Simulation summary

polar orthorhombic (Pca21) HfO2 with Si on 3.12% of the cation sites and Sn on 3.12% of the cation sites, stress-free, one quasi-random Hf30SiSnO64 cell, single domain, axis 1 the long one and 3 along the polarization as counted from fluorite
functional: r2SCAN
remark: not checked against measurements
elastic constant C44: 87 GPa
elastic constant C55: 66 GPa
elastic constant C66: 112 GPa

H-terminated Si(100)-(2×1) (one H per dimer atom), etch step (*Si)2(*SiH)SiF + HF(g) + H2O(g) → (*Si)2SiF2 + *SiH2 + H2O(g) (HF breaking the Si-Si dimer bond, with H2O as the proton's relay; doped with As; As in place of a subsurface Si, two bonds from the site), lateral cell size: 1.18 nm²
functional: r²SCAN+rVV10
remark: a state is metallic, and so sensitive to the k-mesh
ZPVE correction to ΔE_coads of the two molecules in the pre-reaction state: 0.16 eV

gaseous H2S, name: hydrogen sulfide
functional: B2GP-PLYP-D3(BJ)//ωB97X-D3(BJ)
vertical IP: 10.32 eV

polar orthorhombic (Pca21) Hf0.5Zr0.5O2 with Sb on 12.5% of the cation sites and compensating vacancies on 3.12% of the O sites, stress-free, one quasi-random Hf14Zr14Sb4O62 cell, uniform polarization reversal through the tetragonal structure
functional: HSE06 on r²SCAN+rVV10 geometries
remark: not checked against measurements
ferroelectric switching barrier: 49.7 meV per formula unit

bare Ru(0001) surface, reaction Ru(EtCp)2 → C14H17Ru* + H* (dissociative adsorption), 1.01 nm² simulation cell
functional: r²SCAN+rVV10
remark: this method missed its lab check on barriers; crowded by its periodic images
barrier height referenced to the adsorbed state: 0.87 eV
ΔE‡ measured from the infinitely separated reactants: -0.92 eV
reverse barrier: 0.81 eV
overall activation energy, largest rise from any state to a later one: 0.87 eV

gaseous TiH3Cl, name: chlorotrihydridotitanium
functional: ωB97X-D3(BJ)
Ti–H interatomic distance (central atom to ligand): 1.681 Å
Ti–Cl interatomic distance: 2.166 Å
angle between the Ti–Cl and Ti–H bonds: 110 °
θ_H-Ti-H: 109 °

single Hf atom on freestanding pristine monolayer 1H-WSe₂, where the adatom comes to rest
functional: r²SCAN+rVV10
Bader charge on the Hf atom: 0.93 e
site-projected moment of Hf (Hirshfeld scheme): 2.14 μ_B
net spin magnetization: 4 μ_B
shortest Hf-Se distance: 2.56 Å
shortest Hf-W distance: 3.35 Å

Ir(CH₃)F₅* → IrF₅* + CH₃* on Al/Ir-terminated IrAl(110)
functional: optB88-vdW//rev-vdW-DF2
remark: this method puts whole depositions too far uphill
reaction energy with each species adsorbed separately: -1.29 eV

β-Si3N4(0001) with 6.0 OH and 6.0 NH per nm², carrying the product of O-H* + MoF6 → O-MoF5* + HF, reaction MoF5* + H2 → MoHF4* + HF, 1.50 nm² surface unit cell, gas-phase pressure of 10 Pa
functional: transition-state theory on r²SCAN+rVV10
remark: not checked against measurements; the slab has a lower form
Arrhenius activation energy Ea with the adsorbed state as initial state, T = 250 °C: 1.36 eV
log10 of the pre-exponential factor for the reaction from the adsorbed state in s⁻¹ at 250 °C: 9.9
log10 of the forward rate constant from the adsorbed state (s⁻¹) at 250 °C: -3.2
log kb (base 10, backward reaction, s⁻¹) at 250 °C: 6.8
Arrhenius activation energy for desorption of the gaseous product at 250 °C: 0.58 eV
log10 of the frequency factor for desorption of the gaseous product in s⁻¹ at 250 °C: 16.0

gas-phase electron-impact dissociative ionization IrF₃(OH) + e⁻ → F⁺ + IrF₂(OH) + 2e⁻
functional: CCSD(T)//ωB97X-D3(BJ)
remark: not checked against measurements
minimum energy thermochemically required for the reaction at 0 K: 21.01 eV

wurtzite AlN with Ga on 16.7% of the cation sites and La on 16.7% of the cation sites, stress-free, one quasi-random Al32Ga8La8N48 cell
functional: PBEsol
static dielectric tensor component ε11 = ε22 at constant strain (3 ∥ c): 12.60
static dielectric constant along c at fixed strain: 14.55

amorphous In-Ga-Zn-O (In:Ga:Zn = 10:1:1), O atom (bonded to 4 In; 2.82 Å from the defect) at interstitial H (charge +1; as a hydroxyl; nearest metals In at 2.5 Å, In at 2.6 Å, In at 2.8 Å, In at 2.9 Å and In at 2.9 Å)
functional: r2SCAN
remark: such values missed their lab check; a learned potential made the glass; the structure isn't a minimum in HSE06; includes a lasting rearrangement of the glass
oxygen-17 quadrupolar coupling C_Q: -2.65 MHz
electric field gradient asymmetry parameter: 0.72

a-InZnO (In:Zn = 2:1), O atom (bonded to 2 In and 2 Zn; 3.06 Å from the defect) at an O vacancy (charge 0; the missing O was bonded to 2 In and 2 Zn; nearest metals In at 1.7 Å, Zn at 2.2 Å, In at 2.4 Å, Zn at 2.6 Å and Zn at 3.3 Å)
functional: HSE06 on r²SCAN geometries
remark: such values missed their lab check; a learned potential made the glass
oxygen-17 quadrupolar coupling C_Q: 2.58 MHz

the gas-phase dissociative ionization e⁻ + SiH2FBr → SiH2F⁺ + Br + 2 e⁻
functional: ωB97M-V//ωB97X-D3(BJ)
remark: not checked against measurements
minimum energy thermochemically required for the reaction at 0 K: 12.07 eV

(213̄0)-plane 180° domain wall of wz-ZnO, IDB* inversion domain boundary, kinks every 2½ unit cells, wall step by motion of these kinks, biaxial strain of +3% normal to the c axis
functional: HSE06 on r²SCAN+rVV10 geometries
remark: not checked against measurements; small changes of the gap are unreliable
calculated E_gap (of a single domain, on the supercell's k-mesh): 2.51 eV
calculated E_gap (with the walls, on the supercell's k-mesh): 2.51 eV
valence-band edge shift with respect to the single domain: 0.01 eV
CBM relative to the single-domain CBM: 0.01 eV

the gas-phase dissociative ionization e⁻ + HfEt(NMe2) → Hf(NMe2) + C2H5⁺ + 2 e⁻
functional: r²SCAN-D4//ωB97X-D3(BJ)
remark: not checked against measurements; the spin-orbit correction may lower a closed shell slightly too much
minimum energy thermochemically required for the reaction at 0 K: 10.97 eV